Calculated properties

bare (-111) surface of monoclinic ZrO2, Si atom (in SiH3; bonded to 3 H, and to O of the surface) of reacted Si2H6 (split into SiH3 (on O) and SiH3 (on Zr)), adsorbate coverage of 0.75 per nm² by r2SCAN+rVV10 (remark: other products may be lower) -> shortest bond length Si-H 1.48 Å, longest bond length Si-H 1.50 Å, bond length Si-O (to the surface) 1.64 Å, height above the adsorbate-free surface's top heavy atom 1.5 Å
bare amorphous InGaZnO4, Si atom (bonded to 3 H and N; Si-N 1.74 Å) of intact adsorbed trisilylamine, coverage 0.86 per nm² by r2SCAN+rVV10 (remark: one small patch, and a learned potential made the glass; at best metastable, as a reacted form is lower) -> shortest bond length Si-H 1.48 Å, longest bond length Si-H 1.51 Å, height above the adsorbate-free surface's top heavy atom 1.2 Å
amorphous Si3N4 slab terminated by NH2 (4.3 nm⁻²) and NH (4.3 nm⁻²), Si atom (bonded to 2 H and 2 Cl, and to N of the surface) of intact adsorbed SiH2Cl2, adsorbate coverage of 0.86 per nm² by r2SCAN+rVV10 (remark: one small patch, and a learned potential made the glass; the surface is metastable, as it has a lower form) -> shortest bond length Si-H 1.47 Å, longest bond length Si-H 1.48 Å, shortest bond length Si-Cl 2.09 Å, longest bond length Si-Cl 2.22 Å, bond length Si-N (to the surface) 2.06 Å, height above the adsorbate-free surface's top heavy atom 0.1 Å